Computed values

Q: What does r2SCAN+rVV10 give for C₁₂H₈Br₂CoN₄ (No. 2)?
A: The valence band effective density of states Nv at 300 K is 1.5e+20 per cm³, the ΔE to next VB (same spin) is 0.04 eV and the splitting between the highest spin-up and highest spin-down valence states is 0.04 eV.